Compound & Space group & Case & Theory & Cell volume per atom [Å³/atom] \\
\hline
Pt$_2$Se$_3$Te & P-3m1, No. 164 & under biaxial strain of +2% in the (0001) plane & r2SCAN+D3(BJ) & 22 \\
Ru$_4$GeSi & P-6m2, No. 187 & P = 6 GPa & PBE & 14 \\